compound; symmetry; functional; formation energy [eV/atom]
CuCoInO4; #160; r2SCAN+U; -1.30